Simulation summary

1. clean TiN(100) surface, reaction HfCl4 → HfCl3* + Cl* at a full inhibitor layer of 3-hexyne (bound by hexyne → C6H9* + ½ H2; 2.8 per nm²), less one molecule per cell,, 1.78 nm² periodic slab, gas held at 10 Pa: transition-state theory on optB88-vdW//r2SCAN+rVV10 (remark: not checked against measurements; its electronic state is in doubt; with estimated vibrations) Arrhenius activation energy of the reaction from the adsorbed state (250 °C) 0.91 eV, log10 of the rate constant of the reaction from the adsorbed state in s⁻¹ (250 °C) 4.4, log10 of the reverse rate constant in s⁻¹ (250 °C) 11.8, log10 of the forward rate per site in s⁻¹, ignoring the reverse reaction (250 °C) 3.9
2. bixbyite indium sesquioxide (space group No. 206), Al–H complex (Al$_{In}$–H$_{i}$), charge +1, C1 symmetry, local vibrational mode: the highest of 4, mainly a stretch of O-H: r2SCAN (remark: rough, as the stretch pulls hard on its neighbours) harmonic wavenumber 3423 cm-1, harmonic wavenumber (D in place of the defect's H) 2491 cm-1, harmonic wavenumber (¹⁸O in place of ¹⁶O at an O 0.98 Å from the defect's H) 3412 cm-1
3. gaseous AlH2(OiPr)⁺, doublet, cation of: dihydrido(isopropoxo)aluminium: ωB97X-D3(BJ) zero-point energy 2.972 eV
4. bare Mo(110), MoO2Cl2 adsorbed on a full inhibitor layer of pivalic acid (bound by tBuCOOH → C5H9O* + O* + ½ H2; 2.6 per nm²), less one molecule per cell,, 1.54 nm² cell, gas at 10 Pa: transition-state theory on r2SCAN+rVV10 (remark: not checked against measurements; with estimated vibrations) log10 of the equilibrium fractional coverage by the intact molecule, ignoring reactions (400 °C) 0.0
5. a free-standing (112) film of 7 cation layers cut from tetragonal (P42/nmc) ZrO2, indexed on a 3.6 × 3.6 × 5.2 Å cell, bare: LDA on r2SCAN+rVV10 geometries (remark: not checked against measurements) surface energy (mean of both faces) 1.81 J/m², energy relative to the bulk monoclinic (P21/c) phase 653.3 meV per cation, energy of the crystal that it was cut from relative to the bulk monoclinic (P21/c) phase 54.7 meV per cation, magnitude of the difference between its faces' vacuum levels 0.00 eV
6. B-tantalum(V) oxide (space group No. 15), Mo interstitial (Mo$_{i}$): G₀W₀@r2SCAN + r2SCAN relaxation energies (remark: a lower state may be missing; less sure for a partly filled d or f shell; an unsure finite-size correction; the host's gap is unsure; not converged with the cell's size; not checked against measurements) transition level above valence band (+6/+5) 1.79 eV
7. the gas-phase reaction Fe(CO)4(PF3) → Fe(CO)4 + PF3: ωB97M(2)//PBE0-D3(BJ) (remark: this method missed its lab check; far from the other functionals; a ground state's spin is unsure) bond dissociation enthalpy at 298 K 254.7 kJ/mol
8. wurtzite AlN (space group P63mc), interstitial B, charge +3, no free-carrier scattering, averaged over directions: PBEsol (partly with r2SCAN force constants) + T-matrix and Boltzmann transport (remark: the same calculation in r2SCAN missed its lab check on dopants that give free carriers; the defect's scattering is probably a little low; from a small supercell, whose images affect the defect strongly) threshold defect concentration (lowering the lattice thermal conductivity at 300 K by 10%) 3.6e+18 cm⁻³, threshold defect concentration (lowering the lattice thermal conductivity at 300 K by 50%) 4.9e+19 cm⁻³
9. pristine tungsten (100) surface, one impact of a neutral 15 eV He atom, incident along the normal, on a line that passes 0.42 Å from W at the top and 1.76 Å from W 1.5 Å below the top, slab at 0 K: r2SCAN molecular dynamics (remark: one trajectory, not a mean) kinetic energy of the atoms that stay (at the run's end, after 91 fs) 0.30 eV, gain in potential energy (at the run's end, after 91 fs) 0.66 eV, energy carried off by the damping that stands for the surrounding solid (at the run's end, after 91 fs) 0.01 eV
10. an O vacancy holding two H in amorphous In-Zn oxide (In:Zn = 1:1), mean over sites: r2SCAN (remark: a learned potential made the glass; not checked against measurements; the RPA puts such levels lower in energy) transition level below conduction band (+2/0) -1.21 eV, transition level below conduction band (+2/0, after any downhill hop at each charge) -1.03 eV
11. buckled-dimer Si$_{0.5}$Ge$_{0.5}$(100)p(2×2) surface without adsorbates, intact adsorbed hexafluoroacetylacetone (enol), at a coverage of 0.82/nm²: r2SCAN on r2SCAN+rVV10 geometries (remark: one random arrangement of the alloy) shift of the vacuum level by the adsorbate (relative to the adsorbate-free surface) 0.09 eV
12. the reaction CH3CH2CH* → CH3CH2C* + H* on Pt(111): optB88-vdW//rev-vdW-DF2 (remark: not checked against measurements) reaction energy (each species adsorbed separately) -0.70 eV